At the rev-vdW-DF2 level, NbPd [P4/nmm] shows an E_f of -0.3 eV/atom. At the OFR2 level, TiAg3 [P4/nmm] (remark: doubtful: it includes the strain energy of another functional's geometry) shows an E_f of 0.0 eV/atom.